Relaxed structures from a DFT study of SiCl2I2 adsorbed on Ni/Si-terminated NiSi(010) (axes b < a < c)

They can include metastable forms and reference structures, such as a clean host or a free molecule. Learned potentials proposed many of the starting structures, and made any amorphous part.

A slab (Cl2I2Ni40Si41), relaxed in rev-vdW-DF2 with the first 32 atoms held:
85
Lattice="11.2008 0 0 -5.6004 10.3126 0 0 0 25" pbc="T T F"
Ni 1.742 0.04 6
Ni 7.342 0.04 6
Si -0.473 0.931 6
Si 5.128 0.931 6
Ni 1.058 2.618 6
Ni 6.659 2.618 6
Si 3.273 3.509 6
Si 8.873 3.509 6
Ni 1.742 5.196 6
Ni 7.343 5.196 6
Si -0.473 6.087 6
Si 5.128 6.087 6
Ni 1.058 7.774 6
Ni 6.659 7.774 6
Si -2.328 8.666 6
Si 3.273 8.666 6
Si 2.328 1.647 7.682
Si 7.928 1.647 7.682
Ni -1.058 2.538 7.682
Ni 4.542 2.538 7.682
Si 0.473 4.225 7.682
Si 6.073 4.225 7.682
Ni -1.742 5.117 7.682
Ni 3.858 5.117 7.682
Si -3.273 6.803 7.682
Si 2.328 6.803 7.682
Ni -1.058 7.695 7.682
Ni 4.542 7.695 7.682
Si 0.473 9.382 7.682
Si 6.073 9.382 7.682
Ni -1.742 10.273 7.682
Ni 3.858 10.273 7.682
Ni 7.35 0.044 9.349
Si -0.452 0.921 9.341
Si 5.151 0.945 9.336
Ni 1.056 2.63 9.347
Si 3.257 3.509 9.335
Si 8.861 3.54 9.342
Ni 1.739 5.206 9.343
Si 5.151 6.109 9.342
Ni 1.746 0.043 9.37
Ni 6.661 2.644 9.366
Ni 7.346 5.221 9.362
Si -0.476 6.088 9.361
Ni 1.055 7.783 9.351
Ni 6.664 7.786 9.368
Si -2.345 8.659 9.354
Si 3.271 8.666 9.352
Si 7.94 1.62 11.023
Si 2.342 1.665 11.03
Ni -1.058 2.546 10.967
Ni 4.529 2.554 11.02
Si 0.482 4.227 11.038
Ni 3.867 5.121 10.958
Si 2.327 6.801 11.034
Ni -1.085 7.693 11.021
Ni 4.526 7.695 11.046
Si 0.464 9.367 11.033
Ni -1.724 10.295 10.994
Ni 3.882 10.273 11.02
Si 6.086 4.235 11.065
Ni -1.73 5.126 11.078
Si -3.315 6.768 11.125
Si 6.072 9.35 11.068
Ni 1.743 0.104 12.561
Ni 7.326 0.069 12.58
Si -0.412 0.961 12.644
Ni 6.658 2.627 12.562
Ni 1.076 2.668 12.582
Si 8.796 3.426 12.61
Ni 1.771 5.232 12.586
Si 5.143 6.037 12.629
Ni 1.064 7.816 12.586
Si -2.398 8.685 12.607
Si 5.191 0.905 12.655
Si 3.224 3.493 12.685
Ni 7.296 5.199 12.738
Si -0.359 6.073 12.665
Ni 6.647 7.813 12.719
Si 3.188 8.658 12.682
I 5.836 8.518 15.277
I 7.924 5.103 15.425
Cl -1.772 8.406 16.277
Si -3.52 7.349 16.496
Cl 7.249 7.184 18.497

A slab (Cl2I2Ni40Si41), relaxed in rev-vdW-DF2 with the first 32 atoms held:
85
Lattice="11.2008 0 0 -5.6004 10.3126 0 0 0 25" pbc="T T F"
Ni 1.742 0.04 6
Ni 7.342 0.04 6
Si -0.473 0.931 6
Si 5.128 0.931 6
Ni 1.058 2.618 6
Ni 6.659 2.618 6
Si 3.273 3.509 6
Si 8.873 3.509 6
Ni 1.742 5.196 6
Ni 7.343 5.196 6
Si -0.473 6.087 6
Si 5.128 6.087 6
Ni 1.058 7.774 6
Ni 6.659 7.774 6
Si -2.328 8.666 6
Si 3.273 8.666 6
Si 2.328 1.647 7.682
Si 7.928 1.647 7.682
Ni -1.058 2.538 7.682
Ni 4.542 2.538 7.682
Si 0.473 4.225 7.682
Si 6.073 4.225 7.682
Ni -1.742 5.117 7.682
Ni 3.858 5.117 7.682
Si -3.273 6.803 7.682
Si 2.328 6.803 7.682
Ni -1.058 7.695 7.682
Ni 4.542 7.695 7.682
Si 0.473 9.382 7.682
Si 6.073 9.382 7.682
Ni -1.742 10.273 7.682
Ni 3.858 10.273 7.682
Ni 7.349 0.047 9.35
Si 5.144 0.935 9.339
Si -0.459 0.959 9.346
Ni 6.664 2.63 9.346
Si 3.257 3.527 9.346
Ni 7.348 5.201 9.342
Si -0.442 6.081 9.341
Si -2.349 8.684 9.335
Ni 1.738 0.061 9.372
Ni 1.061 2.644 9.365
Si 8.873 3.503 9.351
Ni 1.745 5.204 9.364
Si 5.132 6.097 9.351
Ni 1.062 7.784 9.363
Ni 6.651 7.786 9.355
Si 3.264 8.655 9.354
Si 7.926 1.651 11.043
Ni 4.532 2.549 10.978
Si 6.089 4.215 11.031
Ni -1.72 5.109 10.984
Ni 3.879 5.133 11.041
Si -3.251 6.789 11.021
Ni -1.067 7.708 10.975
Si 0.459 9.393 11.03
Si 6.053 9.354 11.033
Ni -1.728 10.295 11.021
Ni 3.86 10.284 10.987
Si 2.309 1.662 11.077
Ni -1.06 2.546 11.065
Si 0.503 4.204 11.116
Si 2.306 6.768 11.071
Ni 4.507 7.688 11.062
Ni 1.744 0.042 12.557
Ni 7.317 0.089 12.585
Si -0.395 0.865 12.625
Ni 6.647 2.657 12.592
Si 3.232 3.501 12.612
Ni 7.375 5.226 12.581
Si -0.484 6.098 12.635
Si 5.26 6.061 12.647
Ni 1.026 7.822 12.582
Ni 6.692 7.801 12.571
Si -2.378 8.629 12.65
Si 5.18 0.929 12.67
Si 8.79 3.477 12.685
Ni 1.704 5.242 12.724
Si 3.174 8.69 12.653
Ni 1.094 2.637 12.751
I 2.305 6.264 15.172
I 0.563 2.642 15.459
Cl 4.162 3.184 16.206
Si 2.337 4.095 16.46
Cl 1.994 4.372 18.467

A slab (Cl2I2Ni40Si41), relaxed in rev-vdW-DF2 with the first 32 atoms held:
85
Lattice="11.2008 0 0 -5.6004 10.3126 0 0 0 25" pbc="T T F"
Ni 1.742 0.04 6
Ni 7.342 0.04 6
Si -0.473 0.931 6
Si 5.128 0.931 6
Ni 1.058 2.618 6
Ni 6.659 2.618 6
Si 3.273 3.509 6
Si 8.873 3.509 6
Ni 1.742 5.196 6
Ni 7.343 5.196 6
Si -0.473 6.087 6
Si 5.128 6.087 6
Ni 1.058 7.774 6
Ni 6.659 7.774 6
Si -2.328 8.666 6
Si 3.273 8.666 6
Si 2.328 1.647 7.682
Si 7.928 1.647 7.682
Ni -1.058 2.538 7.682
Ni 4.542 2.538 7.682
Si 0.473 4.225 7.682
Si 6.073 4.225 7.682
Ni -1.742 5.117 7.682
Ni 3.858 5.117 7.682
Si -3.273 6.803 7.682
Si 2.328 6.803 7.682
Ni -1.058 7.695 7.682
Ni 4.542 7.695 7.682
Si 0.473 9.382 7.682
Si 6.073 9.382 7.682
Ni -1.742 10.273 7.682
Ni 3.858 10.273 7.682
Ni 1.744 0.049 9.34
Ni 7.352 0.05 9.346
Si 5.157 0.935 9.338
Si 3.248 3.519 9.334
Si 5.143 6.095 9.337
Ni 6.662 7.788 9.346
Si -2.337 8.668 9.339
Si 3.264 8.685 9.343
Si -0.476 0.938 9.364
Ni 1.046 2.63 9.362
Ni 6.673 2.628 9.384
Si 8.879 3.512 9.367
Ni 1.736 5.207 9.358
Ni 7.354 5.203 9.369
Si -0.465 6.096 9.357
Ni 1.058 7.797 9.365
Si 2.344 1.635 11.023
Ni 4.519 2.544 10.984
Si 6.023 4.246 11.02
Ni 3.86 5.133 11.002
Si -3.257 6.826 11.036
Si 2.326 6.799 11.034
Ni -1.063 7.718 11.024
Ni 4.533 7.706 10.983
Si 6.096 9.372 11.037
Ni -1.723 10.273 10.978
Si 7.906 1.56 11.081
Ni -1.083 2.533 11.071
Si 0.468 4.212 11.058
Ni -1.718 5.14 11.06
Si 0.487 9.409 11.074
Ni 3.887 10.265 11.068
Ni 6.593 2.649 12.534
Ni 7.287 5.267 12.545
Ni 1.789 0.067 12.586
Ni 1.102 2.644 12.577
Si 8.69 3.521 12.553
Ni 1.757 5.226 12.589
Ni 1.07 7.814 12.59
Ni 6.665 7.814 12.59
Si 3.202 8.613 12.641
Ni 7.284 0.066 12.742
Si -0.331 0.901 12.651
Si 5.107 0.917 12.669
Si 3.226 3.485 12.667
Si -0.371 6.093 12.663
Si 5.153 6.104 12.673
Si -2.38 8.633 12.693
I 7.961 0.229 15.436
I -1.232 3.775 15.652
Cl 6.289 3.503 15.899
Si 7.998 2.51 16.445
Cl 8.065 2.349 18.487

A slab (Cl2I2Ni40Si41), relaxed in rev-vdW-DF2 with the first 32 atoms held:
85
Lattice="11.2008 0 0 -5.6004 10.3126 0 0 0 25" pbc="T T F"
Ni 1.742 0.04 6
Ni 7.342 0.04 6
Si -0.473 0.931 6
Si 5.128 0.931 6
Ni 1.058 2.618 6
Ni 6.659 2.618 6
Si 3.273 3.509 6
Si 8.873 3.509 6
Ni 1.742 5.196 6
Ni 7.343 5.196 6
Si -0.473 6.087 6
Si 5.128 6.087 6
Ni 1.058 7.774 6
Ni 6.659 7.774 6
Si -2.328 8.666 6
Si 3.273 8.666 6
Si 2.328 1.647 7.682
Si 7.928 1.647 7.682
Ni -1.058 2.538 7.682
Ni 4.542 2.538 7.682
Si 0.473 4.225 7.682
Si 6.073 4.225 7.682
Ni -1.742 5.117 7.682
Ni 3.858 5.117 7.682
Si -3.273 6.803 7.682
Si 2.328 6.803 7.682
Ni -1.058 7.695 7.682
Ni 4.542 7.695 7.682
Si 0.473 9.382 7.682
Si 6.073 9.382 7.682
Ni -1.742 10.273 7.682
Ni 3.858 10.273 7.682
Ni 1.761 0.048 9.347
Si -0.452 0.952 9.333
Si 3.244 3.517 9.336
Si 5.171 6.082 9.316
Ni 6.679 7.787 9.347
Si 3.237 8.68 9.319
Ni 7.333 0.048 9.364
Si 5.137 0.915 9.352
Ni 1.052 2.635 9.361
Ni 6.656 2.627 9.353
Si 8.878 3.517 9.361
Ni 1.721 5.22 9.407
Ni 7.362 5.204 9.362
Si -0.486 6.106 9.362
Ni 1.04 7.786 9.356
Si -2.315 8.661 9.367
Ni 4.555 7.712 10.902
Si 2.349 1.622 11.037
Si 7.915 1.631 11.036
Ni 4.527 2.53 10.979
Si 6.036 4.229 11.02
Ni 3.875 5.137 10.967
Si 6.071 9.399 11.009
Ni 3.881 10.298 10.973
Ni -1.093 2.539 11.06
Si 0.459 4.183 11.069
Ni -1.723 5.137 11.068
Si -3.306 6.793 11.075
Si 2.37 6.878 11.055
Ni -1.097 7.697 11.111
Si 0.501 9.321 11.084
Ni -1.714 10.253 11.055
Ni 1.83 5.229 12.506
Ni 1.701 0.083 12.59
Ni 7.392 0.051 12.595
Si 5.218 0.92 12.636
Ni 1.084 2.624 12.58
Ni 6.616 2.652 12.56
Si 3.228 3.457 12.65
Si 8.713 3.497 12.625
Ni 7.263 5.229 12.592
Si -0.239 6.118 12.572
Ni 6.559 7.824 12.582
Si -0.428 0.902 12.686
Si 5.122 6.068 12.661
Si -2.504 8.653 12.675
Si 3.421 8.679 12.662
Ni 1.225 7.847 12.764
I -1.54 5.394 15.042
I 0.604 8.864 15.124
Cl 2.011 5.593 16.367
Si 0.263 6.68 16.395
Cl -0.32 6.986 18.349

A slab (Cl2I2Ni40Si41), relaxed in rev-vdW-DF2 with the first 32 atoms held:
85
Lattice="11.2008 0 0 -5.6004 10.3126 0 0 0 25" pbc="T T F"
Ni 1.742 0.04 6
Ni 7.342 0.04 6
Si -0.473 0.931 6
Si 5.128 0.931 6
Ni 1.058 2.618 6
Ni 6.659 2.618 6
Si 3.273 3.509 6
Si 8.873 3.509 6
Ni 1.742 5.196 6
Ni 7.343 5.196 6
Si -0.473 6.087 6
Si 5.128 6.087 6
Ni 1.058 7.774 6
Ni 6.659 7.774 6
Si -2.328 8.666 6
Si 3.273 8.666 6
Si 2.328 1.647 7.682
Si 7.928 1.647 7.682
Ni -1.058 2.538 7.682
Ni 4.542 2.538 7.682
Si 0.473 4.225 7.682
Si 6.073 4.225 7.682
Ni -1.742 5.117 7.682
Ni 3.858 5.117 7.682
Si -3.273 6.803 7.682
Si 2.328 6.803 7.682
Ni -1.058 7.695 7.682
Ni 4.542 7.695 7.682
Si 0.473 9.382 7.682
Si 6.073 9.382 7.682
Ni -1.742 10.273 7.682
Ni 3.858 10.273 7.682
Ni 1.749 0.048 9.35
Si -0.456 0.935 9.339
Si 5.141 0.959 9.346
Ni 1.064 2.63 9.346
Si 8.857 3.526 9.346
Ni 1.747 5.201 9.342
Si 5.159 6.081 9.341
Si 3.252 8.684 9.335
Ni 7.338 0.061 9.372
Ni 6.661 2.644 9.365
Si 3.272 3.502 9.351
Ni 7.346 5.204 9.364
Si -0.469 6.098 9.352
Ni 1.05 7.786 9.355
Ni 6.663 7.784 9.363
Si -2.336 8.656 9.354
Si 2.325 1.652 11.043
Ni -1.069 2.55 10.978
Si 0.488 4.215 11.031
Ni -1.721 5.133 11.041
Ni 3.88 5.109 10.984
Si 2.349 6.789 11.021
Ni 4.534 7.708 10.974
Si 0.453 9.354 11.033
Si 6.059 9.394 11.03
Ni -1.741 10.284 10.988
Ni 3.873 10.295 11.02
Si 7.91 1.663 11.078
Ni 4.54 2.546 11.065
Si 6.103 4.204 11.116
Si -3.295 6.768 11.071
Ni -1.094 7.689 11.063
Ni 7.345 0.043 12.558
Ni 1.715 0.09 12.585
Si 5.206 0.867 12.626
Ni 1.045 2.658 12.592
Si 8.835 3.501 12.615
Ni 1.774 5.226 12.58
Si -0.34 6.06 12.648
Si 5.115 6.098 12.633
Ni 1.092 7.801 12.571
Ni 6.625 7.822 12.581
Si 3.222 8.629 12.649
Si -0.422 0.929 12.671
Si 3.189 3.477 12.684
Ni 7.304 5.242 12.722
Si -2.428 8.691 12.653
Ni 6.695 2.638 12.752
I -3.301 6.274 15.167
I 6.153 2.653 15.458
Cl -1.457 3.2 16.245
Si 7.916 4.113 16.469
Cl 7.545 4.405 18.468
